DFT results

* LiAu2 intermetallic (space group P-3m1), neutral Li monovacancy, under +1.2% of biaxial strain in the (0001) plane ({111} on the underlying cubic axes), 27-atom cell, Li-rich: DFT (PBEsol) ΔEf 1.30 eV
* ZrTiN2O (space group Cc), neutral N monovacancy (site 1 of 2), 30-atom cell, from the pure elements: SevenNet-l3i5+D3(BJ) (machine-learned potential) ΔEf 3.51 eV
* silicon-I, neutral Li interstitial defect, 32-atom cell, from the pure elements: WC (remark: doubtful: it includes the strain energy of another functional's geometry) ΔEf 0.15 eV
* gallium(II) sulfide, neutral S monovacancy in a sheet, 36-atom cell, Ga-rich: DFT (PBE) ΔEf 1.42 eV